Calculations on HfMo3N4 [No. 164] ((0001) in-plane biaxial strain of -4.5%) with r²SCAN yield a strain normal to the (0001) plane of 2.683 %.